DFT results

Formula  System  Functional  Remark  Result
a parallel bilayer of PtSe2 on HfSe2 midway between AbC AbC and AbC BcA stacking  sites lettered from the bottom, anions in capitals, strained to a common lattice  optB86b-vdW  not checked against measurements; sensitive to the choice of valence shells  energy difference ΔE from the AbC AbC configuration 34.24 meV per unit cell; vdW gap d_vdW (atomic plane to atomic plane) 3.136 Å
a parallel bilayer of HfS2 midway between AbC AbC and AbC BcA stacking  sites lettered from the bottom, anions in capitals  r²SCAN+rVV10  not checked against measurements  energy difference ΔE from the AbC AbC configuration 22.56 meV per unit cell; vdW gap d_vdW (atomic plane to atomic plane) 3.175 Å
parallel bilayer of SnS2 in AbC CaB stacking  sites lettered from the bottom, anions in capitals  r²SCAN+rVV10  not checked against measurements  energy difference ΔE from the AbC AbC configuration 73.25 meV per unit cell; vdW gap d_vdW (atomic plane to atomic plane) 3.775 Å
parallel bilayer of PtS2 on HfS2 with its upper layer shifted 5/12 of the cell's long diagonal from AbC CaB stacking  sites lettered from the bottom, anions in capitals, strained to a common lattice, AbC AbC is at 1/3  r²SCAN+rVV10  not checked against measurements  energy difference ΔE from the AbC AbC configuration 13.63 meV per unit cell; vdW gap d_vdW (atomic plane to atomic plane) 3.032 Å; electrostatic potential step Δφ across the slab (vacuum above minus below) -62.1 mV